According to PBEsol, ScNbGa2Sb2 in Amm2 (+0.8% biaxial strain in the (001) plane) has a V/N of 19.6 Å³/atom.